According to r2SCAN, H interstitial in amorphous InGaZnO4 (cooling rate 270 K/ps) (N = 168 atoms, sample 7) (remark: a learned potential made the glass; not checked against measurements; the RPA puts such levels lower in energy) has a (+1/-1) CTL below the CBM (minimum-energy site for each charge, hydridic H only at -1) of -1.00 eV and an E_CBM − ε(+1/-1), each charge state in its own ground-state site of -0.87 eV.